First-principles data

PBEsol gives AISe (space group P3m1, No. 156) a lattice constant a of 4.287 Å, a lattice constant c of 6.924 Å, a density of 5.734 g/cm³ and a mean distance to the nearest neighbour of 2.578 Å. In experiments on AgInSe2 (chalcopyrite, I-42d), the density is 5.81 g/cm³ (X-ray).

PBE gives Co2Ni3Cu2 (space group R3m) (-3% biaxial strain in the (0001) plane) a volume of 10.7 Å³ per atom.

r2SCAN predicts that HfNF (space group F-43m, No. 216) has a Poisson's ratio (Hill average) of 0.320, a longitudinal speed of sound in a polycrystal of 5.894 km/s, a transverse speed of sound in a polycrystal of 3.032 km/s and an elastic Debye temperature of 452.2 K.

HSE06 predicts that manganese(II) aluminate spinel (space group Fd-3m, No. 227) has a calculated band gap of 4.58 eV.

PBE gives Ru₃Co₂Ni (space group P-3m1, No. 164) a volume of 12.5 Å³ per atom.

SCAN gives Zr₃Hf₂O₁₀ (space group C2/m, No. 12) a mean electron effective mass of 0.92 electron masses.

PBEsol predicts that Fe₄Pd (space group R-3m, No. 166) has a density of states within about 0.2 eV of the Fermi level of 0.924 states/eV per atom, a spin polarisation near the Fermi level of -63.40 % and a largest spin moment on one atom of 2.726 μB.

LDA predicts that Ag₂CoSn (space group P4/nmm, No. 129) has a density of states within about 0.2 eV of the Fermi level of 0.471 states/eV per atom.